| Formula | Space group | System | Functional | Remark | Result |
|---|---|---|---|---|---|
| Mg2Sc6O | Fm-3m | at 1.5 GPa | LDA | - | volume 19.1 Å³ per atom |
| tetragonal NiCo3 | P4/mmm | - | r²SCAN | - | net moment 1.58 μB per atom |
| orthorhombic Sr2HgPAs | Cmc2_1 | - | BLYP | doubtful: the gap is so narrow that the bands may be inverted | hole mass (harmonic mean over directions) 0.191 m_e |
| hexagonal NbVCo6 | P-6m2 | - | LDA | doubtful: it includes the strain energy of another functional's geometry | energy of formation -0.24 eV per atom |
| rhombohedral NaBiS2 | R-3m | starting from the P-3m1 structure | LDA | - | volume 22.8 Å³ per atom |
| cubic AgSnSb | F-43m | - | vdW-DF-cx | - | shear modulus (Hill average) 6.57 GPa; Young's modulus (Hill average) 19.02 GPa; elastic constant C11 83.28 GPa; elastic constant C12 48.49 GPa; elastic constant C44 2.95 GPa; Poisson's ratio (Hill average) 0.447 |
| rhombohedral Pt6In | R-3 | - | PET-OMat-S (machine-learned potential) | - | volume 16.5 Å³ per atom |
| cubic Cs2NaYbCl6 | Fm-3m | - | HSE06 | 4f levels left out | calculated smallest direct gap 6.793 eV |